Simulation summary

r2SCAN+D3(BJ) gives In2SbAs (P-4m2) (remark: doubtful: it includes the strain energy of another functional's geometry) a ΔH_f of -0.26 eV/atom. GFN1-xTB (tight binding) predicts that neutral Va_W (site 2 of 3) in NbW3S4Se4 (P3m1, No. 156) (36-atom cell) has a N(E) within ~0.4 eV of E_F of 0.464 states/eV per atom. r2SCAN+rVV10 predicts that an atomically thin sheet of HfSe2 has an ionisation energy of 5.93 eV. DFT (PBEsol) predicts that MoSi2-type Hf2Cu (I4/mmm, No. 139) (under -0.8% of biaxial strain in the (001) plane) has a N(E) within ~0.4 eV of E_F of 0.586 states/eV per atom. DFT (PBE) predicts that Ce2S2Te (P-3m1, No. 164) has a cell length a of 4.648 Å and a c of 7.691 Å. DFT (PBEsol) gives the (100) facet of K2PtH4 (I4/mmm, No. 139) (8.5 Å film) an ionisation energy of 4.99 eV. DFT (PBEsol) predicts that ordered Na0.5Li0.5AlO2 (C2/m, No. 12) has a cell length a of 10.22 Å, a cell length b of 2.842 Å and a c of 4.934 Å. DFT (PBEsol) predicts that neutral Va_B (site 2 of 2) in Al2B3N5 (C2, No. 5) (30-atom cell) has a theoretical maximum bandgap in the neighbourhood of the Fermi energy of 2.258 eV and a theoretical energy gap between occupied and unoccupied states of 0.351 eV.